## In3Ga5Se5S3 in No. 156, at 1 GPa
r²SCAN+D3(BJ) results
remark: without LO-TO splitting
highest phonon wavenumber at q = 0 (without LO–TO splitting): 326 cm^-1

## indium orthoniobate in No. 13
PBEsol+DMFT results
highest long-lived on-site d-electron moment in the paramagnetic (PM) phase: 0.022 μB
largest instantaneous d-shell moment m_inst: 1.355 μB